Calculated properties

| Compound | Space group | Case | Functional | c-axis lattice thermal conductivity at 300 K from the Boltzmann transport equation with r2SCAN [W m⁻¹ K⁻¹] | experiment |
|---|---|---|---|---|---|
| AlF3 | Im-3 | temperature: 300, grain: 1 | r2SCAN | 15.13 | AlF3 (phase not stated): thermal conductivity = 0.31 W/(m K) (cross-plane, 0.194-0.544 um film on sapphire) |